A Hf atom (bonded to 4 O, and to 2 O of the surface) of intact adsorbed Hf(OtBu)4 on hydroxylated monoclinic HfO2(-111), with 2.3 terminal OH and 2.3 bridging OH per nm² (coverage 0.57 per nm²) was studied in r²SCAN ΔSCF on r²SCAN+rVV10 geometries (remark: its lab check passed, but had no case like this; less sure for a transition metal in a compound), where its core-level Hf 4f7/2 binding-energy shift (relative to the substrate's own line) equals 0.04 eV, its initial-state part of the Hf 4f7/2 shift (relative to the substrate's own line) equals -0.19 eV and its final-state (screening) part of the Hf 4f7/2 shift (relative to the substrate's own line) equals 0.23 eV.

Ir(acac)3 adsorbed on Ir(211) precovered with 5.5 NH per nm² (1.82 nm² cell, acac: acetylacetonate) was studied in optB88-vdW//rev-vdW-DF2 (remark: the same calculation in rev-vdW-DF2 missed its lab check on clean surfaces; the layer rearranges into a higher form than its reference, and a lower one may exist; the search may have missed a lower arrangement of the layer), where its adsorption energy (negative if bound) equals -1.42 eV and its change in adsorption energy from the clean surface (positive if weaker) equals 1.90 eV.

F interstitial in amorphous In-Ga-Zn-O (In:Ga:Zn = 1:1:2) (site where it relaxes to a fluoride ion in the -1 charge state, F coordinated to two In (2.19, 2.20 Å) and one Zn (2.27 Å), Fermi level at the CBM, referenced to ½F2) was studied in HSE06 (relaxed in HSE06) (remark: a learned potential made the glass; not checked against measurements; one site in one model), where its formation energy (charge -1) equals -3.47 eV.

Within harmonic transition-state theory on r²SCAN+rVV10//rev-vdW-DF2, the reaction NbCl5* → NbCl4* + Cl* on Si-terminated NbSi2(10-12) precovered with 3.3 N(CH3)2 per nm² (1.53 nm² cell) (remark: the same calculation in rev-vdW-DF2 missed its lab check on clean surfaces' barriers; the saddle has no imaginary mode on a rigid slab; the surface itself rearranges; the layer rearranges into a higher form than its reference, and a lower one may exist; the search may have missed a lower arrangement of the layer; may be too fast, as any rise to the separated fragments isn't counted) is found to have a log10 of the reaction probability per collision from the gas (300 °C, if the layer doesn't block it) of 0.0.

Within r2SCAN, a Ga atom (bonded to 6 O; 2.79 Å from the defect) at interstitial H (charge +1; as a hydroxyl; nearest metals In at 2.5 Å, In at 2.6 Å, In at 2.8 Å, Ga at 2.8 Å and In at 3.1 Å) in amorphous In-Ga oxide (In:Ga = 2:1) (remark: such values missed their lab check; a learned potential made the glass) is found to have a quadrupole coupling C_Q of ⁷¹Ga of 8.5 MHz and a field-gradient asymmetry η of 0.88.

aqueous-phase Si–O bond scission by HF + H3O⁺ in the SiGe model cluster SiH2(GeH3)-OH (associative mechanism, 3 additional explicit waters, preformed etchant complex at 1 mol/L) was studied in ωB97M-V/SMD//B3LYP-D4 (remark: this method missed its lab check), where its Gibbs energy barrier at 25 °C (largest rise from the reactants or any minimum reached first) equals 45.9 kJ/mol and its log10 of the Eyring rate per bond in s⁻¹ (25 °C, 1 mol/L of preassociated etchant) equals 4.7.

An O atom (bonded to 1 In and 2 Zn; 3.22 Å from the defect) at an O vacancy (charge 0; the missing O was bonded to 1 In and 3 Zn; nearest metals Zn at 1.3 Å, Zn at 1.5 Å, Zn at 2.1 Å, In at 2.6 Å and In at 3.4 Å) in a-InZnO (In:Zn = 1:5) was studied in r2SCAN (remark: such values missed their lab check; a learned potential made the glass; includes a lasting rearrangement of the glass; the sign means little, as η is near 1), where its quadrupole coupling C_Q of ¹⁷O equals -3.00 MHz and its field-gradient asymmetry η equals 0.97.

a bilayer of GaSe-type GaInS2 (S-In-Ga-S from the bottom) on ZrS2 in AbC CbbC stacking (site order bottom to top, uppercase = anion, coherently strained layers) was studied in LDA (remark: not checked against measurements), where its energy relative to AbC AccA stacking equals 61.53 meV per unit cell, its interlayer spacing between the facing atomic planes equals 3.412 Å and its electrostatic potential step (vacuum above minus below) equals 555.6 mV.

Within transition-state theory on r²SCAN+rVV10, an isolated silver adatom on the (110) surface of copper subjected to 1.5% tensile biaxial strain (remark: not checked against measurements) is found to have a rate per path of hopping in the second easiest direction (25 °C) of 3.8e-06 s⁻¹, a rate per path of hopping in the second easiest direction (100 °C) of 0.015 s⁻¹, a rate per path of hopping in the second easiest direction (250 °C) of 170 s⁻¹ and a rate per path of hopping in the second easiest direction (400 °C) of 32000 s⁻¹.

Within RPBE//rev-vdW-DF2, the reaction SiF3N(CH3)2* → SiF2N(CH3)2* + F* on Si-terminated HfSi(210) (axes b < c < a) (remark: the barrier may be too low, as DFT didn't follow the whole path; DFT didn't follow the whole path) is found to have an energy of the transition state relative to the gas-phase reactant of 0.58 eV.

Within r2SCAN, an O atom (bonded to 1 In and 2 Ga; 3.35 Å from the defect) at an O vacancy with one H 2.7 Å away (charge -1; as H on metal; the missing O was bonded to 2 In and 1 Zn; the metals nearest to the vacant site are Zn at 1.7 Å, In at 1.7 Å, In at 2.3 Å, Zn at 3.2 Å and In at 3.3 Å) in amorphous InGaZnO4 of low density (5.53 g/cm³) (remark: such values missed their lab check; a learned potential made the glass; metals trap two of the electrons, and in HSE06 such forms are almost never as stable as charge +1) is found to have a quadrupole coupling C_Q of ¹⁷O of 3.81 MHz and a field-gradient asymmetry η of 0.23.

Within r²SCAN+rVV10, the reaction O-H* + (O)2Ta(NtBu)(NEt2)* → (O)3Ta(NtBu)* + HNEt2 (later ligand exchange; following O-H* + Ta(NtBu)(NEt2)3 → O-Ta(NtBu)(NEt2)2* + HNEt2 and then O-H* + O-Ta(NtBu)(NEt2)2* → (O)2Ta(NtBu)(NEt2)* + HNEt2; the grafted Ta is bonded to two O and one OH of the surface) on hydroxylated α-Al2O3(0001) (15.3 bridging OH nm⁻²) (in-plane supercell area of 1.37 nm²) is found to have a highest occupied level of the slab (after the step, with any gaseous product gone, relative to vacuum) of -5.08 eV, a lowest unoccupied level of the slab (after the step, with any gaseous product gone, relative to vacuum) of -1.10 eV and a change in the cell's outward dipole (after the step, with any gaseous product gone, from the surface before the step) of -0.33 e Å.